## tetragonal HgAl₂SiAs₄ (space group I4̄2m), (100) surface plane
r²SCAN results
specific surface energy: 0.8 J m⁻²

## tetragonal Sn₂SbO₆ (space group P4₂/mnm), (210) surface plane
r²SCAN results
specific surface energy: 0.8 J m⁻²

## rhombohedral BaGe₂B₆ (space group R3m), (011̄8) surface plane
r²SCAN results
remark: may be polar
specific surface energy: 1.3 J m⁻²

## BiSbTe3 (space group R3m), (0001) surface
r2SCAN+rVV10 results
specific surface energy: 0.2 J m⁻²

## hexagonal Lu₂AsTe (space group P6₃/mmc), (101̄1) surface plane
r2SCAN+rVV10 results
specific surface energy: 1.2 J m⁻²

## BaV2O6 (space group C2/m), (100) surface
r2SCAN+rVV10 results
specific surface energy: 0.6 J m⁻²

## monoclinic Ca₂WRe₂O₁₂ (space group C2/c), (110) surface plane
r²SCAN results
specific surface energy: 0.3 J m⁻²

## orthorhombic TbNiC₂ (space group Amm2), (102) surface plane, no spin
r²SCAN results
specific surface energy: 1.7 J m⁻²